When Ba5Al5P in P-6m2 is calculated with r²SCAN, the Im ε_inter at ħω = 0.5 eV is 19, the Im ε_inter at ħω = 0.75 eV is 17, the Im ε_inter at ħω = 1 eV is 20, the Im ε_inter at ħω = 1.25 eV is 29, the Im ε_inter at ħω = 1.5 eV is 31 and the Im ε_inter at ħω = 2 eV is 18.
When LaYPd4Sn2 in R-3m is calculated with r²SCAN, the Im ε_inter at ħω = 3 eV is 7.8 and the Im ε_inter at ħω = 5 eV is 8.2.
When Yb4Ni6Al23 in C2/m is calculated with r²SCAN, the Im ε_inter at ħω = 3 eV is 21 and the Im ε_inter at ħω = 5 eV is 7.6.
We ran r²SCAN on SrPtZn2Ga in Imm2 and found that its Im ε_inter at ħω = 0.5 eV is 78, its Im ε_inter at ħω = 0.75 eV is 51, its Im ε_inter at ħω = 1 eV is 36, its Im ε_inter at ħω = 1.25 eV is 24, its Im ε_inter at ħω = 1.5 eV is 18 and its Im ε_inter at ħω = 2 eV is 12.
When La2PdPt in R-3m is calculated with r²SCAN, the Im ε_inter at ħω = 3 eV is 12 and the Im ε_inter at ħω = 5 eV is 6.3.
When CaCuAgIn in F-43m is calculated with r²SCAN, the Im ε_inter at ħω = 0.5 eV is 41, the Im ε_inter at ħω = 0.75 eV is 26, the Im ε_inter at ħω = 1 eV is 23, the Im ε_inter at ħω = 1.25 eV is 23, the Im ε_inter at ħω = 1.5 eV is 23 and the Im ε_inter at ħω = 2 eV is 11.
When YSe2 in P4/nmm is calculated with r²SCAN, the Im ε_inter at ħω = 0.5 eV is 2.0, the Im ε_inter at ħω = 0.75 eV is 0.66, the Im ε_inter at ħω = 1 eV is 0.43, the Im ε_inter at ħω = 1.25 eV is 0.59, the Im ε_inter at ħω = 1.5 eV is 0.80 and the Im ε_inter at ħω = 2 eV is 1.5.
We ran r²SCAN on CaNiAg in Imma and found that its Im ε_inter at ħω = 3 eV is 7.7 and its Im ε_inter at ħω = 5 eV is 2.9.
When Ag4ZnAl2 in R-3m is calculated with r²SCAN, the Im ε_inter at ħω = 3 eV is 12 and the Im ε_inter at ħω = 5 eV is 2.9.
We ran r2SCAN+rVV10 on Ba2PdAs2 in C2/m and found that its Im ε_inter at ħω = 0.5 eV is 17, its Im ε_inter at ħω = 0.75 eV is 9.7, its Im ε_inter at ħω = 1 eV is 13, its Im ε_inter at ħω = 1.25 eV is 6.4, its Im ε_inter at ħω = 1.5 eV is 6.5 and its Im ε_inter at ħω = 2 eV is 9.4.
We ran r²SCAN on YGaAl2 in Cmcm and found that its Im ε_inter at ħω = 0.5 eV is 44, its Im ε_inter at ħω = 0.75 eV is 45, its Im ε_inter at ħω = 1 eV is 32, its Im ε_inter at ħω = 1.25 eV is 24, its Im ε_inter at ħω = 1.5 eV is 20 and its Im ε_inter at ħω = 2 eV is 24.
When As3P in Cmcm is calculated with r²SCAN, the Im ε_inter at ħω = 3 eV is 20 and the Im ε_inter at ħω = 5 eV is 10.